Simulation summary

crystal	system	theory	remark	uncorrected N incorporation energy at the stoichiometric interface, referenced to N₂ at 0 K [eV per N added]
short-circuited Al(111)/wurtzite Al₀.₆₇Sc₀.₃₃N(0001)/Al(111) capacitor	8 cation planes thick, ordered alloy with zigzag chains of the rarer cation, fcc Al strained to fit the film, abrupt single-domain model, with 1/3 N added for each outermost cation at its top interface, polarized toward the top interface	LDA on r²SCAN+rVV10 geometries	not checked against measurements; an electrode reconstructed; an electrode reconstructed in the reference capacitor; includes any change in the interface's reconstruction	-2.75
short-circuited Mo(110)/wurtzite Al₀.₆₇Sc₀.₃₃N(0001)/Mo(110) capacitor	8 cation planes thick, ordered alloy with zigzag chains of the rarer cation, bcc Mo strained to fit the film, abrupt single-domain model, with 2/3 N added for each outermost cation at its top interface, polarized toward the top interface	PBEsol on r²SCAN+rVV10 geometries	not checked against measurements; includes any change in the interface's reconstruction	-1.88
short-circuited TiN(111)/Al₀.₆₇Sc₀.₃₃N(0001)/TiN(111) capacitor with a wurtzite film and Ti-terminated electrodes	8 cation planes thick, ordered alloy with zigzag chains of the rarer cation, rock-salt TiN strained to fit the film, abrupt single-domain model, with 1 N added for each outermost cation at its top interface, polarized toward the top interface	PBEsol on r²SCAN+rVV10 geometries	not checked against measurements; the electrode is strained by up to 5.6%; includes any change in the interface's reconstruction	-2.45